Calculated properties

Q: What does PBEsol give for BaCu2Sb2 [P4/nmm]?
A: The electronic DOS in a window of about ±0.2 eV centered on the Fermi energy is 0.351 states/eV per atom.

Q: What does HSE06 give for the (10-10) surface of LuAgTe2 [P-3m1] (11.1 Å thick)?
A: The surface energy is 0.47 J m⁻².

Q: What does HSE12s give for V_Hf^{×} in Hf6O [R-3] (28 atoms per supercell)?
A: The electronic DOS in a window of about ±0.4 eV centered on the Fermi energy is 0.485 states/eV per atom.

Q: What does LDA give for Bi substituting for Te in Cd3HgTe4 [I-42m] (1 in 16) (remark: doubtful)?
A: The total spin moment per cell is 0.212 Bohr magnetons and the largest single-site spin moment (m_max) is 0.077 Bohr magnetons.

Q: What does PBEsol give for RuAgF6 [P-31c]?
A: The VRH shear modulus G is 6.96 GPa, the Young's modulus E in the Hill approximation is 17.47 GPa, the c11 is 17.59 GPa and the c12 is 5.58 GPa.

Task: estimate the SevenNet-l3i5 (machine-learned potential) result for the (010) surface of WCrO4 [Cmmm] (6.7 Å film) (remark: not the ground state).
Answer: surface energy 0.67 J m⁻²

Q: What does PBEsol give for the (110) surface of CrMn2Co [P4/mmm] (4.0 Å film) (remark: doubtful)?
A: The electronic DOS in a window of about ±0.2 eV centered on the Fermi energy is 1.048 states/eV per atom, the spin polarization near the Fermi level is -1.28 % and the largest single-site spin moment (m_max) is 2.700 Bohr magnetons.

Q: What does r2SCAN give for Ru_i^{×} in CaRuB [P4/nmm] (24 atoms per supercell)?
A: The maximum host-atom displacement is 0.135 Å.

Q: What does HSE06 give for the (010) surface of Al5PAsSb3 [Imm2] (8.4 Å thick)?
A: The computed minimum direct band gap is 1.464 eV.

Q: What does MACE-MPA-0 (machine-learned potential) give for Ir8Co [I4/mmm] (remark: without LO-TO splitting)?
A: The top zone-centre optical mode is 189 cm-1.

Q: What does HSE06 give for Si substituting for As in In4AlP3As2 [Cm] (1 in 6) (remark: doubtful: it includes the strain energy of another functional's geometry)?
A: The ΔE_sub is 2.30 eV.

Q: What does WC give for the (11-20) surface of Ti4BiN2S [P-6m2] (6.4 Å thick)?
A: The computed band-gap energy is 0.00 eV.

Q: What does LDA give for Tl3AsSe2S [Cm]?
A: The volume is 26.1 A^3/atom.

Q: What does HSE06 give for Mo_W (site 4 of 5) in V2W5C2N5 [P3m1] (20% Mo doping)?
A: The electronic DOS in a window of about ±0.4 eV centered on the Fermi energy is 0.259 states/eV per atom.

Task: estimate the PBEsol result for Pb3Hg3SeS5 [Cm].
Answer: hole conductivity effective mass (directional harmonic mean) 0.899 m_0

Q: What does r²SCAN+SOC give for S_i^{×} in Hg3ZnS4 [P-43m] (supercell size: 32 atoms, reference: pure elements) (remark: doubtful: it includes the strain energy of another functional's geometry)?
A: The formation energy is 1.44 eV.

Q: What does vdW-DF2 give for Cd_Ca in CaMgY2Au4 [R-3m] (1 of 4 replaced) (remark: doubtful: it includes the strain energy of another functional's geometry)?
A: The ΔE_sub is 0.85 eV.

Q: What does r2SCAN give for the (10-10) surface of Y3Rh2PdIn3 [P-62m] (12.9 Å film)?
A: The surface energy is 1.36 J m⁻².

Task: estimate the PBEsol result for Mn2Fe2Co [Cm].
Answer: lattice constant a 4.196 Å, unit cell dimension b 2.420 Å, lattice parameter c 10.00 Å, crystallographic density D_x 9.265 g cm⁻³, avg. NN distance r_NN 2.392 Å and average distance from Co to its 12 nearest neighbors 2.431 Å

Task: estimate the HSE06 result for V_Mg^{×} (14-fold site) in Mg8YAg4 [C2/m] (26 atoms per supercell).
Answer: electronic DOS in a window of about ±0.4 eV centered on the Fermi energy 0.419 states/eV per atom

Q: What does M06-SX give for W_Hf (13-fold site) in Hf5Te4 [I4/m] (1 of 15 replaced)?
A: The electronic DOS in a window of about ±0.4 eV centered on the Fermi energy is 0.347 states/eV per atom.

Q: What does r2SCAN give for Ag3Cu2Al3 [P3m1]?
A: The electronic DOS in a window of about ±0.2 eV centered on the Fermi energy is 0.290 states/eV per atom.

Q: What does HSE06 give for the (110) surface of Hf4C3N [P4/mmm] (9.2 Å thick)?
A: The computed band-gap energy is 0.00 eV.

Q: What does HSE06 give for a neutral S vacancy in a sheet of AlSCl (36-atom cell)?
A: The computed widest gap in the density of states around E_F is 3.346 eV and the computed HOMO-LUMO gap is 3.346 eV.

Q: What does r²SCAN+rVV10 give for the (10-10) surface of Nb2IrCo3 [P63/mmc] (8.2 Å film)?
A: The surface energy is 3.03 J m⁻².

Q: What does PBEsol give for the (001) surface of SrAuP [P2_13] (9.8 Å thick)?
A: The CBM depth below vacuum is 3.59 eV.

Q: What does SCAN+rVV10 give for Hf2Zn2Ga [Cmmm] (remark: doubtful: it includes the strain energy of another functional's geometry)?
A: The heat of formation is -0.38 eV per atom.

Q: What does r2SCAN give for the (110) surface of Hf2FeIn [P4/mmm] (10.7 Å thick)?
A: The avg. NN distance r_NN is 2.709 Å, the slab thickness d between the centres of the outermost atoms is 8.835 Å and the closest atom–atom distance is 2.500 Å.

Q: What does PBEsol give for a (110)-oriented film of MnFe2PdNi2 (t ≈ 7 Å, outermost Mn atoms replaced with Pt)?
A: The computed band-gap energy is 0.00 eV.

Q: What does HSE06 give for a (100)-oriented film of HfRhPtIn (t ≈ 8 Å, outermost In atoms replaced with Pb)?
A: The electronic DOS in a window of about ±0.2 eV centered on the Fermi energy is 0.558 states/eV per atom.

Q: What does HSE06 give for the (100) surface of SrZnOTe [Cmc2_1] (4.2 Å thick)?
A: The computed band-gap energy is 3.14 eV.

Q: What does HSE06 give for La2Ru2GeSi [P4mm]?
A: The electronic DOS in a window of about ±0.4 eV centered on the Fermi energy is 0.563 states/eV per atom.